Compound & Space group & Method & Result \\
\hline
TiRhPdIn & F-43m & r2SCAN meta-GGA & mean atoms-in-molecules (AIM) basin volume for Ti 10.1 Å³; mean atoms-in-molecules (AIM) basin volume for Rh 19.7 Å³; mean atoms-in-molecules (AIM) basin volume for Pd 18.5 Å³; mean atoms-in-molecules (AIM) basin volume for In 15.6 Å³ \\
LaY2In2 & P-1 & r2SCAN meta-GGA & mean atoms-in-molecules (AIM) basin volume for La 27.7 Å³; mean atoms-in-molecules (AIM) basin volume for Y 23.0 Å³; mean atoms-in-molecules (AIM) basin volume for In 38.7 Å³ \\
SrPd8Cu4 & I4/mmm & r2SCAN meta-GGA & mean atoms-in-molecules (AIM) basin volume for Sr 16.4 Å³; mean atoms-in-molecules (AIM) basin volume for Pd 16.9 Å³; mean atoms-in-molecules (AIM) basin volume for Cu 11.8 Å³ \\
AcGeSbO₆ & #163 & r2SCAN meta-GGA & mean atoms-in-molecules (AIM) basin volume for Ac 22.6 Å³; mean atoms-in-molecules (AIM) basin volume for Ge 6.2 Å³; mean atoms-in-molecules (AIM) basin volume for Sb 9.0 Å³; mean atoms-in-molecules (AIM) basin volume for O 14.5 Å³ \\
AlBiGeO₅ & #55 & r2SCAN meta-GGA & mean atoms-in-molecules (AIM) basin volume for Bi 16.2 Å³; mean atoms-in-molecules (AIM) basin volume for Al 3.2 Å³; mean atoms-in-molecules (AIM) basin volume for Ge 7.2 Å³; mean atoms-in-molecules (AIM) basin volume for O 12.6 Å³ \\
Ag₃PtSr₄ & #25 & r2SCAN meta-GGA & mean atoms-in-molecules (AIM) basin volume for Sr 22.3 Å³; mean atoms-in-molecules (AIM) basin volume for Pt 38.8 Å³; mean atoms-in-molecules (AIM) basin volume for Ag 37.6 Å³ \\
Zn₁₁PdHf & #12 & r2SCAN meta-GGA & mean atoms-in-molecules (AIM) basin volume for Hf 16.6 Å³; mean atoms-in-molecules (AIM) basin volume for Pd 17.6 Å³; mean atoms-in-molecules (AIM) basin volume for Zn 14.2 Å³ \\
Al₂PtCe & #63 & r2SCAN meta-GGA & mean atoms-in-molecules (AIM) basin volume for Ce 22.5 Å³; mean atoms-in-molecules (AIM) basin volume for Pt 35.6 Å³; mean atoms-in-molecules (AIM) basin volume for Al 12.5 Å³ \\
Sr2PdPtIn4 & Amm2 & r2SCAN meta-GGA & mean atoms-in-molecules (AIM) basin volume for Sr 19.7 Å³; mean atoms-in-molecules (AIM) basin volume for Pd 24.8 Å³; mean atoms-in-molecules (AIM) basin volume for Pt 28.0 Å³; mean atoms-in-molecules (AIM) basin volume for In 26.2 Å³ \\
NiHf₂As₂ & #194 & r2SCAN meta-GGA & mean atoms-in-molecules (AIM) basin volume for Hf 14.0 Å³; mean atoms-in-molecules (AIM) basin volume for Ni 13.1 Å³; mean atoms-in-molecules (AIM) basin volume for As 22.0 Å³ \\
LaPdAgZn & R3m & r2SCAN meta-GGA & mean atoms-in-molecules (AIM) basin volume for La 23.1 Å³; mean atoms-in-molecules (AIM) basin volume for Pd 23.5 Å³; mean atoms-in-molecules (AIM) basin volume for Ag 23.2 Å³; mean atoms-in-molecules (AIM) basin volume for Zn 16.7 Å³ \\
Pt₄La₂CaGe₃ & #115 & r2SCAN meta-GGA & mean atoms-in-molecules (AIM) basin volume for Ca 12.4 Å³; mean atoms-in-molecules (AIM) basin volume for La 21.9 Å³; mean atoms-in-molecules (AIM) basin volume for Pt 24.7 Å³; mean atoms-in-molecules (AIM) basin volume for Ge 17.6 Å³ \\